First-principles data

r2SCAN+rVV10 predicts that a neutral N atom on Si's site in H-capped 4H-SiC(0001) (0.98 nm² supercell) (remark: this method missed its lab check; includes a rearrangement of the surface; the dopant has lost some of that site's bonds) has a segregation energy from the fifth atomic layer to the top atomic layer (negative if favourable) of -2.03 eV and a segregation energy from the fifth atomic layer to the third atomic layer (negative if favourable) of -0.28 eV.
HSE06-D3(BJ)//r2SCAN+rVV10 gives a neutral Si atom on Al's site in bare AlN(11$\bar{2}$0) (1.07 nm² supercell) (remark: r2SCAN+rVV10 missed its lab check; the reference has a trapped carrier, so it depends on that one's depth) a segregation energy from the fifth atomic layer to the top atomic layer (negative if favourable) of -1.54 eV, a segregation energy from the fifth atomic layer to the second atomic layer (negative if favourable) of -0.84 eV and a segregation energy from the fifth atomic layer to the third atomic layer (negative if favourable) of -0.50 eV.